DFT results

Calculations on NbW₄ (space group Fmmm) with DFT-PBE yield a DOS within ~0.2 eV of E_F of 0.406 states/eV per atom. Calculations on Sr₂NbAgO₆ (space group Fm3̄m) with DFT-PBE yield a DOS within ~0.2 eV of E_F of 0.271 states/eV per atom.